First-principles data

* amorphous indium zinc oxide with an atomic In:Zn ratio of 1:3, Zn atom (bonded to 4 O at 1.94 to 2.08 Å) (the higher in coupling of 2 such), non-defective cell, melt-quench realization 4: DFT-r2SCAN (remark: such values missed their lab check; a learned potential made the glass) ⁶⁷Zn quadrupolar coupling constant C_Q 27.7 MHz, quadrupole asymmetry parameter η 0.47
* InGaZnO4 in the amorphous state, Zn atom (bonded to 4 O; to 5 O without the defect; 2.77 Å from the defect) at an O vacancy holding two H (charge +2; as one H on metal and a hydroxyl; the missing O was bonded to 3 In and 1 Ga; nearest metals In at 2.1 Å, In at 2.2 Å, Ga at 2.3 Å, In at 2.4 Å and Ga at 3.4 Å): DFT-r2SCAN (remark: such values missed their lab check; a learned potential made the glass) ⁶⁷Zn quadrupolar coupling constant C_Q -17.8 MHz, quadrupole asymmetry parameter η 0.89
* amorphous mixed oxide of indium, gallium and zinc in the atomic proportions 1:3:6, Zn atom (bonded to 3 O; to 4 O without the defect; 2.34 Å from the defect) at an O vacancy (charge 0; the missing O was bonded to 1 Ga and 3 Zn; nearest metals Zn at 1.5 Å, Ga at 1.5 Å, Zn at 2.0 Å, Zn at 2.3 Å and Zn at 3.4 Å): HSE06 on r2SCAN geometries (remark: such values missed their lab check; a learned potential made the glass) ⁶⁷Zn quadrupolar coupling constant C_Q 54.4 MHz
* amorphous mixed oxide of indium, gallium and zinc in the atomic proportions 1:1:2, Zn atom (bonded to 4 O at 1.92 to 2.06 Å), non-defective cell, melt-quench realization 5: LAK on r2SCAN geometries (remark: such values missed their lab check; a learned potential made the glass) ⁶⁷Zn quadrupolar coupling constant C_Q 29.9 MHz